Calculated properties

[DFT-r2SCAN] NiCo₂V in R-3m, No. 166 (remark: doubtful): density of states within about 0.4 eV of the Fermi level = 0.616 states/eV per atom, spin polarisation near the Fermi level = -50.54 %, largest spin moment on one atom = 1.110 μB
[DFT-HSE06] rhombohedral BiAlO3 in R3c, Pt substituting for Bi, 1 in 8: lattice constant a = 5.339 Å, lattice constant c = 13.35 Å, change in volume per atom = -1.092 %
[r²SCAN+rVV10] PbGe2Br6 in C2/m, sheet, 3 layers: mean electron effective mass = 0.31 electron masses
[r²SCAN+rVV10] Y₂SiSe in R-3m, No. 166, (11-20) slab, 6.1 Å film: surface energy = 1.6 J/m²
[DFT-r2SCAN] Zr3Ti3GaBiSb in P-6: density of states within about 0.4 eV of the Fermi level = 0.486 states/eV per atom, energy of mixing from Zr3Ti3GaSb2 and Zr3Ti3GaBi2 in the P-62m structure = 1.278 meV/atom
[DFT-HSE06] ScLa₂Ge₂, film, in (100) orientation,, about 8 Å thick (on the ordered crystal's own axes): density of states within about 0.2 eV of the Fermi level = 0.840 states/eV per atom
[DFT-PBEsol] CrMn2Pt in P4/mmm (remark: doubtful): formation energy = -0.2 eV per atom
[DFT-r2SCAN] CoMgLi₂F₆ in R3, No. 146: elastic constant C44 = 43.69 GPa, largest spin moment on one atom = 2.691 μB, Poisson's ratio (Hill average) = 0.281, longitudinal speed of sound in a polycrystal = 6.300 km/s, transverse speed of sound in a polycrystal = 3.479 km/s, elastic Debye temperature = 534.3 K
[r²SCAN+D4] ordered In₀.₁₂₅Ga₀.₈₇₅P₀.₆₂₅As₀.₃₇₅ in Pm, No. 6, As_{P}× defect (site 3 of 5), 32-atom cell, from the pure elements: formation energy = 0.1 eV
[DFT-PBEsol] Pt₅Rh₂ in C2/m, No. 12, (100) slab, 8.6 Å film: density of states within about 0.2 eV of the Fermi level = 1.783 states/eV per atom
[WC] Al₂InIr₃ in P4/mmm, No. 123, (110) slab, 10.5 Å film: work function = 5.0 eV
[DFT-HSE06] ZnSnS₂, In_{Zn} defect in a sheet, 1 in 8 (remark: doubtful): ionization potential = 5.3 eV
[r²SCAN+D4] Al₆Ag₆La in C2/m, No. 12, Bᵢ× defect, 26-atom cell, from the pure elements: formation energy = 1.6 eV
[DFT-HSE06] AuPd₅Mg₄ in P4/mmm, No. 123, (101) slab, 12.6 Å film: work function = 3.8 eV
[DFT-HSE06] CsK2Cl3 in Immm, (010) surface, 9.8 Å film: surface energy = 0.1 J/m²
[SevenNet-l3i5 (machine-learned potential)] ordered Ga₀.₆₂₅Al₀.₃₇₅P₀.₆₂₅As₀.₃₇₅ in P1, No. 1, Vac_{Ga}× defect (site 1 of 5), 32-atom cell, from the pure elements: formation energy = 2.0 eV
[PBEsol+DMFT] Fe3B4 in Immm, (010) surface, 5.9 Å film: largest lasting moment of a d shell in the paramagnet = 1.295 μB, largest instantaneous moment of a d shell = 2.008 μB
[SCAN] ordered GeSe₀.₅Te₀.₅ in Pmc2₁, No. 26, two-dimensional structure, 1 layer (remark: doubtful): electron affinity = 3.4 eV
[DFT-r2SCAN] Pd in Fm-3m: density of states within about 0.4 eV of the Fermi level = 1.753 states/eV per atom
[PET-OMAD-S (machine-learned potential)] Au₃AgPd₄Pt in Imm2, No. 44: shear modulus (Hill average) = 47.06 GPa, Young's modulus (Hill average) = 129.9 GPa, highest zone-centre vibration of the computed cell = 183.0 cm⁻¹, energy of mixing from PtPd4Ag4 and PtPd4Au4 in the I4/mmm structure = -4.466 meV/atom, Poisson's ratio (Hill average) = 0.380, longitudinal speed of sound in a polycrystal = 3.946 km/s
[DFT-HSE06] NbPd2 in Immm, Bi substituting for Nb, 1 in 9: substitution energy = 1.3 eV
[r²SCAN+SOC] ordered FeNi₅As₀.₅P₀.₅ in I4/mmm, No. 139: net magnetic moment = 0.7 μB per atom
[DFT-r2SCAN] Al2PAs in I-42d, (110) surface, 5.9 Å film: surface energy = 1.0 J/m²
[DFT-HSE06] Ga₃ZnRh₄La₂ in P-4m2, No. 115, Vac_{Ga}× defect (5-fold site), 30-atom cell: density of states within about 0.4 eV of the Fermi level = 0.362 states/eV per atom
[TASK] Mg₂BaAs₂ in I4/mmm, No. 139, (100) slab, 8.6 Å film: ionization potential = 3.9 eV
[DFT-r2SCAN] Rb2MoO2S2 in C2/c, W substituting for Mo, 1 in 4 (remark: doubtful: two programs disagree under PBEsol): substitution energy = -0.5 eV
[TASK] Pb₂ScLiO₆ in R3, No. 146, In_{Pb} defect (site 1 of 2), 12.5% In: net spin moment of the cell = 1 μB, largest spin moment on one atom = 0.130 μB
[r²SCAN+D3(BJ)] AlCuTe₂ in I-42d, No. 122, Ga_{Cu} defect, 1 in 10 (remark: doubtful: it includes the strain energy of another functional's geometry): substitution energy = 1.5 eV
[CHGNet 0.3.0 (machine-learned potential)] Hf3Si2 in P4/mbm, (101) surface, 9.6 Å film: surface energy = 1.6 J/m²
[HSE12s] Ti3Ir4In in P4/mmm, Pb substituting for In, 1 in 4: density of states within about 0.4 eV of the Fermi level = 0.384 states/eV per atom
[DFT-HSE06] Cu₂La₂O₅ in Pbam, No. 55 (remark: doubtful: it includes the strain energy of another functional's geometry): formation energy = -2.1 eV per atom
[TM] Sc₃GeS₂, film, in (001) orientation,, about 11 Å thick ({110} on the underlying cubic axes): density of states within about 0.2 eV of the Fermi level = 0.418 states/eV per atom